DFT results

the gas-phase dissociative electron attachment e⁻ + MoCl3(NEtMe) → MoCl3⁻ + NEtMe by PBE0-D3(BJ)//ωB97X-D3(BJ) (remark: not checked against measurements) => 0 K thermochemical limit for the reaction 0.44 eV
ionizing electron–Y(SH)3 collision producing Y(SH)2 + SH⁺ + 2e in the gas phase by CCSD(T)//ωB97X-D3(BJ) (remark: not checked against measurements) => 0 K thermochemical limit for the reaction 14.45 eV
gas-phase electron-impact dissociative ionization NiHCl + e⁻ → Cl⁺ + NiH + 2e⁻ by CCSD(T)//ωB97X-D3(BJ) (remark: not checked against measurements) => 0 K thermochemical limit for the reaction 16.28 eV
gas-phase dissociative ionization e⁻ + BCl3(NMe3) → BCl2(NMe3) + Cl⁺ + 2 e⁻ by r2SCAN-D4//ωB97X-D3(BJ) (remark: not checked against measurements) => 0 K thermochemical limit for the reaction 17.78 eV
gas-phase ion-pair formation e⁻ + As(tBu)Cl2 → AsCl2⁻ + tBu⁺ + e⁻ by ωB97M-V//ωB97X-D3(BJ) (remark: not checked against measurements; a ground state's spin is unsure) => 0 K thermochemical limit for the reaction 7.32 eV
gas-phase electron-impact dissociative ionization e + BF(OH)2 → B(OH)2⁺ + F + 2e by r2SCAN-D4//ωB97X-D3(BJ) (remark: not checked against measurements) => 0 K thermochemical limit for the reaction 13.96 eV
gas-phase dissociative electron attachment e⁻ + W(SiMe3)F5 → W(SiMe3)F4⁻ + F by B2GP-PLYP-D3(BJ)//ωB97X-D3(BJ) (remark: not checked against measurements) => 0 K thermochemical limit for the reaction 2.11 eV
formation of the Mg(NH2)⁺/NH2⁻ ion pair in electron collisions with free Mg(NH2)2 molecules by B2GP-PLYP-D3(BJ)//ωB97X-D3(BJ) (remark: not checked against measurements) => 0 K thermochemical limit for the reaction 10.02 eV
formation of the AlHBr⁺/H⁻ ion pair in electron collisions with free AlH2Br molecules by r2SCAN-D4//ωB97X-D3(BJ) (remark: not checked against measurements) => 0 K thermochemical limit for the reaction 10.13 eV
gas-phase electron-impact dissociative ionization SiClBr + e⁻ → Cl⁺ + SiBr + 2e⁻ by r2SCAN-D4//ωB97X-D3(BJ) (remark: not checked against measurements) => 0 K thermochemical limit for the reaction 17.40 eV
gas-phase dissociative electron attachment e⁻ + CuCp(NMe3) → Cu(NMe3) + Cp⁻ by PBE0-D3(BJ)//ωB97X-D3(BJ) (remark: not checked against measurements) => 0 K thermochemical limit for the reaction 1.39 eV
formation of the MgF⁺/Cl⁻ ion pair in electron collisions with free MgFCl molecules by PBE0-D3(BJ)//ωB97X-D3(BJ) (remark: not checked against measurements) => 0 K thermochemical limit for the reaction 9.05 eV
ionizing electron–Ta(CF3)F4 collision producing TaF4 + CF3⁺ + 2e in the gas phase by r2SCAN-D4//ωB97X-D3(BJ) (remark: not checked against measurements) => 0 K thermochemical limit for the reaction 11.79 eV
the gas-phase dissociative electron attachment e⁻ + InMe2(SiCl3) → InMe2⁻ + SiCl3 by PBE0-D3(BJ)//ωB97X-D3(BJ) (remark: not checked against measurements) => 0 K thermochemical limit for the reaction 1.58 eV
the gas-phase dissociative electron attachment e⁻ + RhCl(CO)2 → RhCl(CO)⁻ + CO by ωB97M-V//ωB97X-D3(BJ) (remark: not checked against measurements) => 0 K thermochemical limit for the reaction -1.09 eV
gas-phase ion-pair formation e⁻ + RuCpEt(CO)2 → RuEt(CO)2⁺ + Cp⁻ + e⁻ by r2SCAN-D4//ωB97X-D3(BJ) (remark: not checked against measurements) => 0 K thermochemical limit for the reaction 9.01 eV
gas-phase dissociative ionization e⁻ + GeMe3(NEtMe) → GeMe3 + NEtMe⁺ (rearranged) + 2 e⁻ by PBE0-D3(BJ)//ωB97X-D3(BJ) (remark: not checked against measurements) => 0 K thermochemical limit for the reaction 8.31 eV
the gas-phase dissociative ionization e⁻ + Zn(SMe) → Zn + SMe⁺ + 2 e⁻ by B2GP-PLYP-D3(BJ)//ωB97X-D3(BJ) (remark: not checked against measurements) => 0 K thermochemical limit for the reaction 10.07 eV
reaction SnCl(NH2)3(g) + e⁻ → SnCl(NH2)2(g) + NH2⁻(g) by B2GP-PLYP-D3(BJ)//ωB97X-D3(BJ) (remark: not checked against measurements) => 0 K thermochemical limit for the reaction 2.40 eV
the gas-phase dissociative electron attachment e⁻ + SnH2(NH2)2 → SnH(NH2)2⁻ + H by CCSD(T)//ωB97X-D3(BJ) (remark: not checked against measurements) => 0 K thermochemical limit for the reaction 1.16 eV
gas-phase ion-pair formation e⁻ + ReO2(NMe2) → ReO(NMe2)⁺ + O⁻ + e⁻ by ωB97M-V//ωB97X-D3(BJ) (remark: not checked against measurements) => 0 K thermochemical limit for the reaction 13.12 eV
gas-phase dissociative electron attachment e⁻ + InMe2(OH) → InMe(OH) + CH3⁻ by B2GP-PLYP-D3(BJ)//ωB97X-D3(BJ) (remark: not checked against measurements) => 0 K thermochemical limit for the reaction 2.61 eV
gas-phase dissociative electron attachment e⁻ + ZnH(OiPr) → Zn(OiPr) + H⁻ by B2GP-PLYP-D3(BJ)//ωB97X-D3(BJ) (remark: not checked against measurements) => 0 K thermochemical limit for the reaction 2.83 eV
gas-phase ion-pair formation e⁻ + Mo(EtCp)(CO)2 → Mo(EtCp)(CO)⁻ + CO⁺ + e⁻ by ωB97M-V//ωB97X-D3(BJ) (remark: not checked against measurements; a ground state's spin is unsure) => 0 K thermochemical limit for the reaction 15.50 eV